Calculated properties

Calculations on a neutral Cd vacancy in Mg2Cd2S3Se in Cmmm (32-atom cell) with MGGAC yield a theoretical widest gap near the Fermi level of 1.868 eV and a theoretical gap between filled and empty levels of 0.000 eV.